Computed values

crystal; space group; case; method; result
hexagonal graphite (C); -; +2.4% (0001) biaxial strain; LDA; "energy relative to the unstrained cell 37.79 meV/atom; mean in-plane stress, positive in tension 27.84 GPa"
rock salt SrSe; -; +1.5% (001) biaxial strain; GGA-PBEsol; "energy relative to the unstrained cell 4.431 meV/atom; mean in-plane stress, positive in tension 1.593 GPa"
BaAlGeH; P3m1, No. 156; uniaxial [0001] strain of -0.8%; GGA-PBE; "energy relative to the unstrained cell 0.280 meV/atom; uniaxial stress, positive in tension -0.460 GPa"
ferroelectric NaNO2; -; +1% (010) biaxial strain; GGA-PBEsol; "energy relative to the unstrained cell 0.100 meV/atom; mean in-plane stress, positive in tension 0.488 GPa"
rock-salt PbTe; Fm-3m; +1.5% biaxial strain in the (001) plane; GGA-PBEsol; "energy relative to the unstrained cell 5.722 meV/atom; mean in-plane stress, positive in tension 1.765 GPa"
antifluorite Li2Se; -; +2% (111) biaxial strain; MS2; "energy relative to the unstrained cell 3.753 meV/atom; mean in-plane stress, positive in tension 1.621 GPa"
K2Te; Fm-3m, No. 225; -2% (001) biaxial strain; GGA-PBE; "energy relative to the unstrained cell 3.124 meV/atom; mean in-plane stress, positive in tension -0.555 GPa"
zinc-blende AlP; F-43m; -1.5% biaxial strain in the (001) plane; GFN1-xTB (tight binding); "energy relative to the unstrained cell 3.181 meV/atom; mean in-plane stress, positive in tension -1.620 GPa"